Calculated properties

LaFI2 [P63/mmc] by BLYP+D3(BJ) → computed bandgap energy 2.46 eV
Ag7Al [I4/mmm], (100) surface, 10.1 Å film by HSEsol → computed bandgap energy 0.00 eV
TiIrZn2 [F-43m], (110) surface, 12.9 Å film by DFT-HSE06 → computed bandgap energy 0.00 eV
cobalt metal (Co), thin film exposing the (0001) face, about 15 Å thick, with Ni for the outermost Co by DFT-r2SCAN → computed bandgap energy 0.00 eV